According to PBE0-D3(BJ)/SMD//B3LYP-D4, the SiF<sub>3</sub>(SiH<sub>3</sub>) + HOCl reaction yielding HCl + SiF<sub>3</sub>(OSiH<sub>3</sub>) in water (un-ionized molecules at 1 M in pure water, without explicit solvation) (remark: checked against only a few measurements) has a free-energy change ΔG from reactants to products at 25 °C of -427.0 kJ mol⁻¹.
According to PBE0-D3(BJ)/SMD//B3LYP-D4, H<sub>2</sub>O(aq) + Ga(OH)<sub>2</sub>(NHGaF<sub>2</sub>(H<sub>2</sub>O))(H<sub>2</sub>O)(aq) → Ga(OH)<sub>2</sub>(NH<sub>2</sub>)(H<sub>2</sub>O)(aq) + GaF<sub>2</sub>(OH)(H<sub>2</sub>O)(aq) (un-ionized molecules at 1 M in pure water, without explicit solvation) (remark: checked against only a few measurements) has a free-energy change ΔG from reactants to products at 25 °C of 3.1 kJ mol⁻¹.
According to ωB97M-V/SMD//B3LYP-D4, the HF + GeF<sub>3</sub>(NH<sub>2</sub>) reaction yielding NH<sub>3</sub> + GeF<sub>4</sub> in water (un-ionized molecules at 1 M in pure water, without explicit solvation) (remark: checked against only a few measurements; the continuum hydrates HF too weakly) has a free-energy change ΔG from reactants to products at 25 °C of 1.9 kJ mol⁻¹ and a change in electronic energy on reaction of 2.4 kJ mol⁻¹.